Calculated properties

Compound, Space group, System, Method, Remark, Surface energy γ [J m-2]
BaNb2O6, Pbam, "(100) surface, 9.1 Å film", HSEsol, doubtful: it includes the strain energy of another functional's geometry, 0.79
Ti5Nb, Amm2, "(010) surface, 4.9 Å film", HSE06, doubtful: it includes the strain energy of another functional's geometry, 1.96
Ag-Ga-Al compound Ag2GaAl6, C2/m, "(1 0 0)-oriented surface, film 4.2 angstroms in thickness", PET-MAD-S 1.6 (machine-learned potential), doubtful, 1.12
Cd4ZnS4Se, R3m, "(11-20) surface, 8.2 Å film", HSE06, -, 0.38